compound, symmetry, case, theory, remark, result, measured
GaBa, No. 166, uniaxial strain ε = +1.5% along [112̄0], DFT (r2SCAN), -, theoretical band gap 0.00 eV, -
β-strontium bromide, No. 225, -, DFT (r2SCAN), doubtful: two programs disagree under PBEsol, density 4.039 g/cm³, SrBr2 (P4/n): density = 4.22 g/cm³ (288 to 298 K)
InCu₅, No. 12, "+3% (001) biaxial strain, out-of-plane dimension fixed", DFT (LDA), -, theoretical band gap 0.00 eV, -
Sn₂Zn₂GeO₈, No. 5, -, DFT (PBEsol), -, theoretical band gap 1.59 eV, -
Mo₂WTaSi₈, No. 47, -, DFT (r2SCAN), -, resistivity at 300 K 24.1 μΩ cm, -
LiBiOSe, P4/nmm, -, r2SCAN+D3(BJ), -, density 7.414 g/cm³; mean distance to the nearest neighbour 2.421 Å; lattice constant a 3.954 Å; lattice constant c 8.907 Å; mean distance from the Li site to its 8 nearest neighbours 2.655 Å, -
HgSnCs₂Br₆, No. 148, -, DFT (LDA), doubtful; without LO-TO splitting, top optical phonon 161 cm⁻¹, -
GaLaSe₂, No. 26, -, DFT (PBEsol), doubtful, static permittivity 22.6, -
GaAg₂Sr, No. 166, uniaxial strain ε = -0.8% along [11̄00], DFT (PBEsol), -, lowest optical phonon at the zone centre (negative if imaginary) 47.21 cm⁻¹, -
Zn₂OS, No. 59, -, HISS, -, mean electron mass 0.58 electron masses, -
Sr3Ti2ZrO9, P-3m1, -, hybrid DFT (HSE06), -, theoretical smallest direct gap 3.990 eV, -
AuNaLi₂O, No. 123, -, DFT (r2SCAN), -, mean lattice thermal conductivity at 300 K 3.102 W/(m K); lattice thermal conductivity across the c axis at 300 K 3.502 W/(m K); lattice thermal conductivity along the c axis at 300 K 2.302 W/(m K); mean lattice thermal conductivity at 300 K with a single isotope of each element 3.132 W/(m K), -